Relaxed structures from a DFT study of these cases:
- atomic P on the ferromagnetic Ni(100) surface; 1.8 P atoms/nm²
- subsurface interstitial P under the ferromagnetic Ni(100) surface; 1.8 P atoms/nm²

They can include metastable forms, forms that only their symmetry keeps from distorting, and reference structures, such as a clean host or a free molecule. Many lattices were held, and may come from another functional. Learned potentials proposed many of the starting structures, and made any amorphous part.

A slab (63 Ni and 1 P atoms, net moment 37.1 μB), relaxed in rev-vdW-DF2 with the first 18 atoms held:
64
Lattice="7.4071 0 0 0 7.4071 0 0 0 24" pbc="T T F"
Ni 0 0 5.5
Ni 2.469 0 5.5
Ni 4.938 0 5.5
Ni 0 2.469 5.5
Ni 2.469 2.469 5.5
Ni 4.938 2.469 5.5
Ni 0 4.938 5.5
Ni 2.469 4.938 5.5
Ni 4.938 4.938 5.5
Ni 1.234 1.234 7.246
Ni 3.704 1.234 7.246
Ni 6.173 1.234 7.246
Ni 1.234 3.704 7.246
Ni 3.704 3.704 7.246
Ni 6.173 3.704 7.246
Ni 1.234 6.173 7.246
Ni 3.704 6.173 7.246
Ni 6.173 6.173 7.246
Ni 0 0 9.002
Ni 2.469 0 8.999
Ni 4.938 0 8.999
Ni 0 2.469 8.999
Ni 2.469 2.469 8.999
Ni 4.938 2.469 8.999
Ni 0 4.938 8.999
Ni 2.469 4.938 8.999
Ni 4.938 4.938 8.999
Ni 1.238 1.237 10.748
Ni 3.704 1.235 10.749
Ni 6.17 1.237 10.748
Ni 1.235 3.703 10.749
Ni 3.704 3.703 10.749
Ni 6.172 3.703 10.749
Ni 1.237 6.169 10.748
Ni 3.704 6.172 10.749
Ni 6.17 6.169 10.748
Ni 0 0 12.471
Ni 2.47 0 12.497
Ni 4.937 0 12.497
Ni 0 2.47 12.497
Ni 2.471 2.47 12.503
Ni 4.937 2.47 12.503
Ni 0 4.937 12.497
Ni 2.471 4.936 12.503
Ni 4.936 4.936 12.503
Ni 1.23 1.23 14.239
Ni 6.177 1.23 14.239
Ni 1.23 6.177 14.239
Ni 6.177 6.177 14.239
Ni 3.704 1.237 14.257
Ni 1.237 3.703 14.257
Ni 3.704 3.703 14.255
Ni 6.17 3.703 14.257
Ni 3.704 6.17 14.257
Ni 0 0 15.936
Ni 2.464 0 15.937
Ni 4.942 0 15.937
Ni 0 2.465 15.937
Ni 0 4.943 15.937
Ni 2.436 2.436 16.004
Ni 4.971 2.436 16.004
Ni 2.437 4.97 16.004
Ni 4.971 4.97 16.004
P 3.704 3.703 17.238

A slab (63 Ni and 1 P atoms, net moment 35.9 μB), relaxed in rev-vdW-DF2 with the first 18 atoms held:
64
Lattice="7.4071 0 0 0 7.4071 0 0 0 24" pbc="T T F"
Ni 0 0 5.5
Ni 2.469 0 5.5
Ni 4.938 0 5.5
Ni 0 2.469 5.5
Ni 2.469 2.469 5.5
Ni 4.938 2.469 5.5
Ni 0 4.938 5.5
Ni 2.469 4.938 5.5
Ni 4.938 4.938 5.5
Ni 1.234 1.234 7.246
Ni 3.704 1.234 7.246
Ni 6.173 1.234 7.246
Ni 1.234 3.704 7.246
Ni 3.704 3.704 7.246
Ni 6.173 3.704 7.246
Ni 1.234 6.173 7.246
Ni 3.704 6.173 7.246
Ni 6.173 6.173 7.246
Ni 2.472 0.003 9.004
Ni 4.938 0.005 8.998
Ni 7.404 0.003 9.004
Ni 2.474 2.469 8.998
Ni 4.938 2.469 8.982
Ni 7.402 2.469 8.998
Ni 2.472 4.935 9.004
Ni 4.938 4.933 8.998
Ni 7.404 4.935 9.004
Ni 1.235 1.256 10.74
Ni 1.235 3.682 10.74
Ni 1.235 6.172 10.723
Ni 3.726 6.172 10.74
Ni 6.151 6.172 10.74
Ni 3.719 1.249 10.752
Ni 6.158 1.249 10.752
Ni 3.719 3.688 10.752
Ni 6.158 3.688 10.752
Ni 2.513 0.043 12.449
Ni 7.364 0.043 12.449
Ni 2.513 4.894 12.449
Ni 7.364 4.894 12.449
Ni 4.938 2.469 12.537
Ni 0.029 2.469 12.561
Ni 2.44 2.469 12.561
Ni 4.938 4.967 12.561
Ni 4.938 7.378 12.561
P 1.235 6.172 13.673
Ni 3.701 1.232 14.279
Ni 6.175 1.232 14.279
Ni 3.701 3.706 14.28
Ni 6.175 3.706 14.279
Ni 1.235 1.014 14.373
Ni 1.235 3.924 14.373
Ni 3.483 6.172 14.373
Ni 6.393 6.172 14.373
Ni 1.235 6.173 15.759
Ni 0.046 2.469 15.915
Ni 2.422 2.469 15.916
Ni 4.938 4.985 15.916
Ni 4.938 7.361 15.915
Ni 4.938 2.469 15.998
Ni 2.764 0.296 16.361
Ni 7.112 0.296 16.361
Ni 2.764 4.643 16.362
Ni 7.112 4.643 16.361

A slab (63 Ni and 1 P atoms, net moment 36.5 μB), relaxed in rev-vdW-DF2 with the first 18 atoms held:
64
Lattice="7.4071 0 0 0 7.4071 0 0 0 24" pbc="T T F"
Ni 0 0 5.5
Ni 2.469 0 5.5
Ni 4.938 0 5.5
Ni 0 2.469 5.5
Ni 2.469 2.469 5.5
Ni 4.938 2.469 5.5
Ni 0 4.938 5.5
Ni 2.469 4.938 5.5
Ni 4.938 4.938 5.5
Ni 1.234 1.234 7.246
Ni 3.704 1.234 7.246
Ni 6.173 1.234 7.246
Ni 1.234 3.704 7.246
Ni 3.704 3.704 7.246
Ni 6.173 3.704 7.246
Ni 1.234 6.173 7.246
Ni 3.704 6.173 7.246
Ni 6.173 6.173 7.246
Ni 0 0 9.004
Ni 2.469 0 8.999
Ni 4.938 0 9
Ni 0 2.469 9
Ni 2.469 2.47 8.998
Ni 4.938 2.469 9
Ni 0 4.938 8.999
Ni 2.469 4.938 8.996
Ni 4.937 4.938 8.998
Ni 1.241 1.241 10.746
Ni 3.702 1.236 10.748
Ni 6.171 1.236 10.749
Ni 1.237 3.705 10.749
Ni 3.701 3.706 10.748
Ni 6.171 3.705 10.748
Ni 1.24 6.166 10.745
Ni 3.702 6.17 10.749
Ni 6.166 6.166 10.746
Ni 0.004 2.473 12.488
Ni 2.469 2.475 12.508
Ni 4.927 2.48 12.487
Ni 0.001 4.936 12.493
Ni 2.474 4.933 12.511
Ni 4.932 4.938 12.508
Ni 0.01 7.397 12.46
Ni 2.471 7.406 12.493
Ni 4.933 7.403 12.488
Ni 1.223 1.221 14.234
Ni 6.192 1.215 14.188
Ni 1.243 6.164 14.24
Ni 6.186 6.184 14.234
Ni 3.69 1.254 14.265
Ni 1.22 3.695 14.258
Ni 3.713 3.694 14.319
Ni 6.153 3.717 14.265
Ni 3.712 6.187 14.258
P 5.057 2.35 15.812
Ni 0.02 7.387 15.944
Ni 4.95 0.085 15.97
Ni 2.335 2.422 15.982
Ni 7.322 2.457 15.97
Ni 2.473 4.934 15.991
Ni 0.027 4.955 15.951
Ni 4.985 5.072 15.982
Ni 2.452 7.38 15.951
Ni 3.968 3.439 17.257

A slab (63 Ni and 1 P atoms, net moment 35.6 μB), relaxed in rev-vdW-DF2 with the first 18 atoms held:
64
Lattice="7.4071 0 0 0 7.4071 0 0 0 24" pbc="T T F"
Ni 0 0 5.5
Ni 2.469 0 5.5
Ni 4.938 0 5.5
Ni 0 2.469 5.5
Ni 2.469 2.469 5.5
Ni 4.938 2.469 5.5
Ni 0 4.938 5.5
Ni 2.469 4.938 5.5
Ni 4.938 4.938 5.5
Ni 1.234 1.234 7.246
Ni 3.704 1.234 7.246
Ni 6.173 1.234 7.246
Ni 1.234 3.704 7.246
Ni 3.704 3.704 7.246
Ni 6.173 3.704 7.246
Ni 1.234 6.173 7.246
Ni 3.704 6.173 7.246
Ni 6.173 6.173 7.246
Ni 0.07 0.07 8.959
Ni 4.872 0.066 8.963
Ni 2.464 2.456 9.021
Ni 4.94 2.474 9.043
Ni 7.396 2.474 9.044
Ni 0.059 4.879 8.969
Ni 2.471 4.93 9.042
Ni 4.883 4.883 8.972
Ni 2.471 7.388 9.044
Ni 6.185 6.208 10.328
Ni 1.241 1.226 10.813
Ni 3.684 1.227 10.812
Ni 6.165 1.236 10.816
Ni 1.242 3.668 10.81
Ni 3.68 3.666 10.808
Ni 6.163 3.74 10.848
Ni 1.225 6.148 10.825
Ni 3.728 6.147 10.836
P 6.133 6.057 12.323
Ni 2.462 2.447 12.648
Ni 4.938 2.416 12.645
Ni 7.392 2.417 12.644
Ni 2.451 4.924 12.645
Ni 2.452 7.376 12.641
Ni 0.133 0.108 12.681
Ni 4.764 0.126 12.698
Ni 0.186 4.705 12.728
Ni 4.708 4.685 12.743
Ni 1.243 1.212 14.501
Ni 3.661 1.215 14.512
Ni 6.159 1.21 14.478
Ni 1.252 3.624 14.535
Ni 3.651 3.62 14.548
Ni 6.158 3.625 14.486
Ni 1.245 6.131 14.48
Ni 3.659 6.13 14.483
Ni 6.156 6.124 14.509
Ni 4.933 2.415 16.198
Ni 7.383 2.415 16.195
Ni 2.45 4.905 16.201
Ni 4.919 4.888 16.169
Ni 7.394 4.887 16.168
Ni 2.451 7.356 16.192
Ni 4.917 7.365 16.165
Ni 7.397 7.366 16.164
Ni 2.448 2.407 16.26

A slab (63 Ni and 1 P atoms, net moment 36.7 μB), relaxed in rev-vdW-DF2 with the first 18 atoms held:
64
Lattice="7.4071 0 0 0 7.4071 0 0 0 24" pbc="T T F"
Ni 0 0 5.5
Ni 2.469 0 5.5
Ni 4.938 0 5.5
Ni 0 2.469 5.5
Ni 2.469 2.469 5.5
Ni 4.938 2.469 5.5
Ni 0 4.938 5.5
Ni 2.469 4.938 5.5
Ni 4.938 4.938 5.5
Ni 1.234 1.234 7.246
Ni 3.704 1.234 7.246
Ni 6.173 1.234 7.246
Ni 1.234 3.704 7.246
Ni 3.704 3.704 7.246
Ni 6.173 3.704 7.246
Ni 1.234 6.173 7.246
Ni 3.704 6.173 7.246
Ni 6.173 6.173 7.246
Ni 2.472 0.001 8.995
Ni 4.935 0 8.998
Ni 7.405 0.002 9.005
Ni 0.001 2.468 9.006
Ni 2.47 2.467 8.995
Ni 4.936 2.467 8.996
Ni 2.472 4.937 8.995
Ni 4.935 4.941 8.997
Ni 7.406 4.938 9.006
Ni 6.161 1.231 10.749
Ni 1.252 3.701 10.743
Ni 3.701 3.701 10.747
Ni 6.156 3.702 10.742
Ni 1.251 6.178 10.73
Ni 6.158 6.176 10.749
Ni 1.249 1.234 10.751
Ni 3.698 1.232 10.754
Ni 3.701 6.175 10.755
Ni 7.401 2.48 12.449
Ni 0.01 4.942 12.443
Ni 0.014 -0.001 12.479
Ni 2.486 2.471 12.518
Ni 4.907 2.46 12.508
Ni 2.493 4.946 12.527
Ni 4.917 4.93 12.501
Ni 4.913 7.404 12.515
Ni 2.484 7.4 12.556
P 1.248 6.137 14.114
Ni 6.175 1.245 14.183
Ni 1.189 1.281 14.179
Ni 1.203 3.742 14.19
Ni 6.172 3.689 14.18
Ni 6.21 6.153 14.154
Ni 3.706 1.228 14.399
Ni 3.71 3.68 14.366
Ni 3.729 6.159 14.37
Ni 2.269 4.919 15.938
Ni 2.127 7.345 15.887
Ni 2.209 2.473 15.988
Ni 5.168 2.468 16.008
Ni 5.162 4.922 15.966
Ni 5.25 7.353 15.982
Ni 0.056 6.096 16.109
Ni 7.383 1.204 16.237
Ni 7.382 3.636 16.222
Ni 3.662 1.109 17.182

A slab (63 Ni and 1 P atoms, net moment 36.5 μB), relaxed in rev-vdW-DF2 with the first 18 atoms held:
64
Lattice="7.4071 0 0 0 7.4071 0 0 0 24" pbc="T T F"
Ni 0 0 5.5
Ni 2.469 0 5.5
Ni 4.938 0 5.5
Ni 0 2.469 5.5
Ni 2.469 2.469 5.5
Ni 4.938 2.469 5.5
Ni 0 4.938 5.5
Ni 2.469 4.938 5.5
Ni 4.938 4.938 5.5
Ni 1.234 1.234 7.246
Ni 3.704 1.234 7.246
Ni 6.173 1.234 7.246
Ni 1.234 3.704 7.246
Ni 3.704 3.704 7.246
Ni 6.173 3.704 7.246
Ni 1.234 6.173 7.246
Ni 3.704 6.173 7.246
Ni 6.173 6.173 7.246
Ni 2.471 0.002 8.998
Ni 4.938 0.001 8.999
Ni 7.406 0.002 9
Ni 0 2.468 9
Ni 2.47 2.468 8.999
Ni 4.937 2.468 8.996
Ni 2.471 4.937 9
Ni 4.937 4.938 9
Ni 7.405 4.936 9.001
Ni 1.236 1.236 10.75
Ni 6.167 1.237 10.748
Ni 1.24 3.697 10.746
Ni 3.707 3.697 10.748
Ni 6.172 3.702 10.746
Ni 1.239 6.177 10.731
Ni 3.705 6.174 10.75
Ni 6.167 6.178 10.746
Ni 3.699 1.23 10.752
Ni 7.389 0.022 12.496
Ni 0 2.488 12.494
Ni 2.465 2.45 12.512
Ni 4.931 2.461 12.495
Ni 2.492 4.919 12.496
Ni 4.958 4.938 12.494
Ni 0.016 4.954 12.483
Ni 2.454 7.392 12.528
Ni 4.92 7.402 12.512
P 1.23 6.164 14.044
Ni 6.208 3.738 14.239
Ni 1.147 1.248 14.27
Ni 3.651 1.181 14.291
Ni 6.114 1.288 14.26
Ni 3.758 3.645 14.261
Ni 1.294 3.743 14.263
Ni 3.718 6.085 14.269
Ni 6.214 6.232 14.263
Ni 0.306 5.244 15.87
Ni 2.184 7.122 15.862
Ni 2.384 2.385 15.968
Ni 4.909 2.44 16.018
Ni 7.375 2.665 15.971
Ni 5.136 4.906 15.971
Ni 4.854 7.321 15.968
Ni 7.22 0.243 16.078
Ni 2.714 4.751 16.078
Ni 3.505 1.035 17.398
